We ran r2SCAN meta-GGA on Pr3Li4Ge4 [Immm, no. 71] and found that its plasma frequency is 2.69 eV, its rms Fermi velocity is 4.99 ×10⁵ m/s, its resistivity times mean free path is 35.5 ×10⁻¹⁶ Ω m², its lowest plasma frequency is 2.19 eV, its highest plasma frequency is 3.33 eV and its resistivity times mean free path along best axis is 23.4 ×10⁻¹⁶ Ω m². When Cs2TeI2Cl4 [I4/mmm, no. 139] is calculated with r2SCAN+rVV10 shifted to the HSE06 gap, the refractive index at long wavelengths is 2.23, the electronic permittivity is 4.96, the refractive index at 589 nm is 2.59, the birefringence at long wavelengths is 0.449, the birefringence at 589 nm is 0.993 and the onset of direct absorption at 1 per μm is 2.45 eV. When TaLaN3 [P1, no. 1] is calculated with r2SCAN meta-GGA, the cohesive energy with spin-orbit coupling is 6.51 eV/atom. We ran r2SCAN meta-GGA on BaCm2O4 [Pnma] and found that its mean Bader basin volume (Ba) is 23.0 Å³, its mean Bader basin volume (Cm) is 17.6 Å³ and its mean Bader basin volume (O) is 14.9 Å³.